Simulation summary

Crystal & Symmetry & Case & Method & Remark & Result \\
\hline
HfTiMoPt & P4mm, No. 99 & - & r2SCAN+rVV10 & - & density of electronic states g(E) within roughly 0.2 eV on either side of the Fermi level 0.669 states/eV per atom; Fermi-surface average of v$_F$ 3.761 10⁵ m/s \\
V6CN2 & P312 & - & DFT-PBEsol & - & density of electronic states g(E) within roughly 0.2 eV on either side of the Fermi level 0.505 states/eV per atom; G$_{VRH}$ 154.7 GPa; polycrystalline Young's modulus (Hill) 392.6 GPa; elastic modulus C$_{11}$ 490.2 GPa; elastic modulus C$_{12}$ 177.6 GPa; elastic modulus C$_{13}$ 181.5 GPa \\
Sr2Mg2HfScPt4 & C222 & - & DFT (LDA) & - & density of electronic states g(E) within roughly 0.2 eV on either side of the Fermi level 0.454 states/eV per atom \\
Ca2FeO3 & Immm & - & optB86b-vdW & - & density of electronic states g(E) within roughly 0.2 eV on either side of the Fermi level 0.510 states/eV per atom; spin polarisation of the electronic states near the Fermi level -71.48 % \\
Sc$_2$Se & I4/mmm, No. 139 & - & DFT-HSE06 & - & density of electronic states g(E) within roughly 0.2 eV on either side of the Fermi level 0.638 states/eV per atom \\
SnSiGe$_2$ & R3m, No. 160 & at 0.5 GPa & DFT-r2SCAN & - & density of electronic states g(E) within roughly 0.2 eV on either side of the Fermi level 0.020 states/eV per atom \\
HfPtPdCu & I$\bar{4}$m2, No. 119 & - & optB88-vdW & - & density of electronic states g(E) within roughly 0.2 eV on either side of the Fermi level 0.382 states/eV per atom; Fermi-surface average of v$_F$ 5.385 10⁵ m/s \\
LaNiAs & I4$_1$md, No. 109 & on the lattice of LaPtAs & DFT-r2SCAN & - & density of electronic states g(E) within roughly 0.2 eV on either side of the Fermi level 0.495 states/eV per atom \\
TaO & R-3m & at 8 GPa & vdW-DF3-opt1 & - & density of electronic states g(E) within roughly 0.2 eV on either side of the Fermi level 0.411 states/eV per atom; Fermi-surface average of v$_F$ 8.060 10⁵ m/s \\
Sc$_3$Sb$_2$Se & P$\bar{3}$m1, No. 164 & - & SCAN & - & density of electronic states g(E) within roughly 0.2 eV on either side of the Fermi level 0.352 states/eV per atom \\
IrNiCu & P3m1 & - & DFT-HSE06 & - & density of electronic states g(E) within roughly 0.2 eV on either side of the Fermi level 0.363 states/eV per atom; spin polarisation of the electronic states near the Fermi level -13.81 %; highest spin magnetic moment among all atomic sites 1.200 Bohr magnetons \\
CuSnAs & P6$_3$mc, No. 186 & - & DFT-PBEsol & - & density of electronic states g(E) within roughly 0.2 eV on either side of the Fermi level 0.359 states/eV per atom \\
La$_2$TiNbGe$_2$ & P$\bar{4}$m2, No. 115 & - & HISS & - & density of electronic states g(E) within roughly 0.2 eV on either side of the Fermi level 0.530 states/eV per atom \\
ZrMoS2Te2 & P3m1 & - & rev-vdW-DF2 & - & density of electronic states g(E) within roughly 0.2 eV on either side of the Fermi level 0.416 states/eV per atom \\
SiSn & Cm, No. 8 & - & DFT (LDA) & - & density of electronic states g(E) within roughly 0.2 eV on either side of the Fermi level 0.041 states/eV per atom \\
ZrZnCu & P-6m2 & on the lattice of ZrAuCu & DFT-PBEsol & - & density of electronic states g(E) within roughly 0.2 eV on either side of the Fermi level 0.609 states/eV per atom; Fermi-surface average of v$_F$ 4.131 10⁵ m/s; ħω_p (directional average) 4.519 eV; in-plane Drude plasma frequency 2.845 eV; ħω_p,c 6.713 eV; direction-averaged ρλ 11.85 10⁻¹⁶ Ω m² \\
VAg$_2$ & P6/mmm, No. 191 & - & DFT (LDA) & not the ground state; doubtful & density of electronic states g(E) within roughly 0.2 eV on either side of the Fermi level 0.583 states/eV per atom; Fermi-surface average of v$_F$ 2.983 10⁵ m/s \\
D022 MoNi$_3$ & - & - & DFT (LDA) & - & density of electronic states g(E) within roughly 0.2 eV on either side of the Fermi level 0.756 states/eV per atom; Fermi-surface average of v$_F$ 3.072 10⁵ m/s \\
RuNi & Pmmn, No. 59 & - & HISS & - & density of electronic states g(E) within roughly 0.2 eV on either side of the Fermi level 0.660 states/eV per atom; Fermi-surface average of v$_F$ 5.214 10⁵ m/s \\
LiBa$_2$TiO$_6$ & Fm$\bar{3}$m, No. 225 & - & DFT-PBEsol & doubtful: two programs disagree under PBEsol & density of electronic states g(E) within roughly 0.2 eV on either side of the Fermi level 0.661 states/eV per atom; highest spin magnetic moment among all atomic sites 0.489 Bohr magnetons \\
Cu3Ir4Sn2 & P-3m1 & on the lattice of Cu3Ir4Ge2 & r2SCAN+SOC & - & density of electronic states g(E) within roughly 0.2 eV on either side of the Fermi level 0.496 states/eV per atom \\
CsCl-type ruthenium monoaluminide & - & -0.75% biaxial strain in the (110) plane & DFT-r2SCAN & - & density of electronic states g(E) within roughly 0.2 eV on either side of the Fermi level 0.749 states/eV per atom; Fermi-surface average of v$_F$ 5.863 10⁵ m/s; strain energy per atom 2.006 meV per atom; mean in-plane stress σ$_∥$ (positive = tensile) -3.338 GPa \\
Ba$_2$CuO$_2$F$_2$ & I4/mmm, No. 139 & +1.8% shear strain between [110] and [001] & DFT-PBEsol & - & density of electronic states g(E) within roughly 0.2 eV on either side of the Fermi level 0.105 states/eV per atom; strain energy per atom 0.401 meV per atom; shear stress 0.458 GPa \\
TaRhAgCu & F$\bar{4}$3m, No. 216 & - & AM05 & - & density of electronic states g(E) within roughly 0.2 eV on either side of the Fermi level 0.940 states/eV per atom; Fermi-surface average of v$_F$ 2.679 10⁵ m/s \\